According to r2SCAN, rhombohedral copper scandium oxide (temperature: 300) has a lattice contribution to the c-axis thermal conductivity at room temperature from Boltzmann transport theory at the r2SCAN level of 28.96 W m⁻¹ K⁻¹ and a r2SCAN lattice thermal conductivity to linear CTE ratio κL/α at room temperature of 6.17 MW/m. At the r2SCAN level, CaTiTaVCo2RuSb4 (R3m) (temperature: 300) shows a lattice contribution to the c-axis thermal conductivity at room temperature from Boltzmann transport theory at the r2SCAN level of 3.28 W m⁻¹ K⁻¹. According to r2SCAN, B3GeK (No. 166) (temperature: 300) has a lattice contribution to the c-axis thermal conductivity at room temperature from Boltzmann transport theory at the r2SCAN level of 15.42 W m⁻¹ K⁻¹. At the r²SCAN+rVV10 level, BeSb2Si (No. 122) (temperature: 300) shows a lattice contribution to the c-axis thermal conductivity at room temperature from Boltzmann transport theory at the r2SCAN level of 76.85 W m⁻¹ K⁻¹ and a ΔκL/κL from natural to isotopically pure composition (r2SCAN+vdW, 300 K) of 11.6 %. At the r2SCAN level, hexagonal lanthana (temperature: 300) shows a lattice contribution to the c-axis thermal conductivity at room temperature from Boltzmann transport theory at the r2SCAN level of 3.99 W m⁻¹ K⁻¹. According to r2SCAN, IMoS (No. 216) (temperature: 300) has a lattice contribution to the c-axis thermal conductivity at room temperature from Boltzmann transport theory at the r2SCAN level of 4.19 W m⁻¹ K⁻¹. When SiC (4H, P63mc) is measured, the thermal conductivity is 345 W/(m K) (single crystal, along c, 300 K, semi-insulating). According to r2SCAN, wurtzite silicon carbide (temperature: 300, grain: 20) has a lattice contribution to the c-axis thermal conductivity at room temperature from Boltzmann transport theory at the r2SCAN level of 428.95 W m⁻¹ K⁻¹. At the r2SCAN level, AuScO2 (R-3m) (temperature: 300) shows a lattice contribution to the c-axis thermal conductivity at room temperature from Boltzmann transport theory at the r2SCAN level of 21.51 W m⁻¹ K⁻¹. According to r²SCAN+rVV10, Cd2MgSb2 (No. 137) (temperature: 300) has a lattice contribution to the c-axis thermal conductivity at room temperature from Boltzmann transport theory at the r2SCAN level of 0.46 W m⁻¹ K⁻¹. According to r²SCAN+rVV10, MgTe9 (No. 5) (temperature: 300) has a lattice contribution to the c-axis thermal conductivity at room temperature from Boltzmann transport theory at the r2SCAN level of 0.65 W m⁻¹ K⁻¹. Measurements on CuAlO2 (delafossite, R-3m) find a thermal conductivity of 3.5 W/(m K) (298 K). According to r2SCAN, 2H-cuprous aluminate (No. 194) (temperature: 300) has a lattice contribution to the c-axis thermal conductivity at room temperature from Boltzmann transport theory at the r2SCAN level of 80.10 W m⁻¹ K⁻¹. At the r2SCAN level, ScSnSbO6 (Cmmm) (temperature: 300) shows a lattice contribution to the c-axis thermal conductivity at room temperature from Boltzmann transport theory at the r2SCAN level of 42.57 W m⁻¹ K⁻¹. According to r2SCAN, B2BeO4 (No. 148) (temperature: 300) has a lattice contribution to the c-axis thermal conductivity at room temperature from Boltzmann transport theory at the r2SCAN level of 125.34 W m⁻¹ K⁻¹. At the r2SCAN level, P2Rb4Zn (No. 166) (temperature: 300) shows a lattice contribution to the c-axis thermal conductivity at room temperature from Boltzmann transport theory at the r2SCAN level of 0.80 W m⁻¹ K⁻¹. According to r²SCAN+rVV10, STe4 (No. 5) (temperature: 300) has a lattice contribution to the c-axis thermal conductivity at room temperature from Boltzmann transport theory at the r2SCAN level of 0.68 W m⁻¹ K⁻¹. According to r²SCAN+rVV10, RhTeY (No. 216) (temperature: 300) has a lattice contribution to the c-axis thermal conductivity at room temperature from Boltzmann transport theory at the r2SCAN level of 7.91 W m⁻¹ K⁻¹.